Calculated properties

Calculations on an O atom (neighbours Zn at 1.90 Å (which has 4 O), Zn at 1.94 Å (4 O), Zn at 1.99 Å (4 O), Zn at 2.27 Å (4 O); 2.21 Å from the defect) at an O vacancy (charge +1; the missing O was bonded to 1 Ga and 3 Zn; nearest metals Zn at 1.7 Å, Zn at 2.0 Å, Zn at 2.6 Å, Ga at 2.7 Å and Ga at 3.4 Å) in amorphous 1:3:6 indium-gallium-zinc oxide with HSE06 on r²SCAN geometries (remark: a learned potential made the glass; this form is never the stable one in HSE06) yield a site-projected s spin magnetisation (PAW sphere) of 0.008 electrons and a p-electron spin moment of the atom within its PAW sphere of 0.036 electrons.